| compound | case | method | remark | result |
|---|---|---|---|---|
| Si3Ge (P-4m2) with Sn on 2.08% of the Si sites (7.5×10²⁰ cm⁻³) | ordered alloy, periodic array of neutral dopants, site beside 2 Si and 2 Ge, at the undoped r2SCAN lattice, site symmetry mm2, no spin-orbit coupling | HSE06 on r2SCAN geometries | not checked against measurements; another form is close in energy, and other methods may prefer it | number of free carriers per dopant in the host's bands 0.00; calculated gap between the doped cell's filled and empty bands (at the sampled k-points) 0.872 eV |
| single gas-phase pair of neutral Cu and Ba atoms | state: lowest found, energy reference: free atoms | scalar-relativistic MP2 | not checked against measurements; less sure, as one determinant describes the pair poorly | interaction energy (1.2 Å apart) 64.62 eV; interaction energy (1.3 Å apart) 41.89 eV; interaction energy (1.4 Å apart) 27.09 eV; interaction energy (1.5 Å apart) 17.49 eV; interaction energy (1.6 Å apart) 11.26 eV; interaction energy (1.8 Å apart) 4.334 eV |
| transition-state structure for vapor-phase formation of W(NH2)Cl4 and SiCl(OSiH3)3 from WCl5 and Si(NH2)(OSiH3)3 | doublet path; second reactant: a molecular model of an amino group on oxide; surface modeled: silicon oxynitride | ωB97X-D3(BJ) | - | W-Cl distance (breaking bond) 2.62 Å; W-Cl Mayer bond order (breaking bond) 0.38; Si-N distance (breaking bond) 2.33 Å; Si-N Mayer bond order (breaking bond) 0.42; W-N distance (forming bond) 2.00 Å; W-N Mayer bond order (forming bond) 0.96 |
| Gd,Ta-codoped polar orthorhombic ZrO2 (Pca2₁) with 6.25% Gd and 6.25% Ta on the cation sites | fully relaxed (zero stress), one Zr28Gd2Ta2O64 SQS realization, single ferroelectric domain, Voigt axes 1 ∥ long lattice vector and 3 ∥ P counted from fluorite | DFT (LDA) | not checked against measurements | piezoelectric constant e33 -1.84 C/m²; piezoelectric constant e31 -1.27 C/m²; piezoelectric constant e32 -1.69 C/m²; piezoelectric constant e15 -0.17 C/m²; piezoelectric constant e24 0.82 C/m² |